{"compound": "LuYLi6As4", "space_group": "C2/m", "system": "biaxially strained by +3% in the (100) plane", "method": "DFT-PBEsol", "V/N [A^3/atom]": 17.5}